| formula | symmetry | theory | elastic stiffness c13 [GPa] | elastic stiffness c33 [GPa] | elastic stiffness c44 [GPa] | νH | longitudinal sound velocity vl (polycrystalline) [km s⁻¹] | shear sound speed (polycrystalline) [km s⁻¹] |
|---|---|---|---|---|---|---|---|---|
| trigonal CoPdSb₂ | P3̄m1 | DFT-PBEsol | 96.22 | 216.7 | 64.69 | 0.328 | 4.691 | 2.375 |